Computed values

[PBEsol] IrCoGeSi (P21): calculated band-gap energy = 0.00 eV